{"compound": "Pb4O7", "space_group": "P-1", "method": "HSE06", "computed band gap [eV]": 2.02}
{"compound": "calcium dioxide (CaO2)", "space_group": "No. 15", "method": "HSE06", "computed band gap [eV]": 5.48}
{"compound": "W2HgSe2S2", "space_group": "No. 6", "method": "HSE06", "computed band gap [eV]": 0.58}
{"compound": "LiInZr2S6", "space_group": "I41/amd", "method": "HSE06", "computed band gap [eV]": 2.00}
{"compound": "InSeO5H", "space_group": "No. 14", "method": "HSE06+D3", "computed band gap [eV]": 4.53}
{"compound": "wollastonite (CaSiO3)", "space_group": "P-1", "method": "HSE06", "computed band gap [eV]": 6.67}
{"compound": "carborundum (SiC)", "space_group": "No. 187", "method": "HSE06", "computed band gap [eV]": 1.35, "observed": "SiC (4H, P63mc): band gap 3.26 eV (below 5 K)"}
{"compound": "ordered CaHg1.5Cd0.5O3", "space_group": "No. 193", "method": "HSE06", "computed band gap [eV]": 3.19}
{"compound": "Mn15K4S21", "space_group": "No. 12", "method": "r2SCAN", "computed band gap [eV]": 0.00}
{"compound": "ordered K1.75Li0.25Pb2O3", "space_group": "No. 1", "method": "DD-r2SCANH with spin-orbit coupling", "computed band gap [eV]": 2.57}
{"compound": "SnThBaO", "space_group": "No. 129", "method": "r2SCAN+rVV10", "computed band gap [eV]": 0.00}
{"compound": "SbTe2F6", "space_group": "No. 2", "method": "DD-RSH-CAM with spin-orbit coupling", "computed band gap [eV]": 2.14}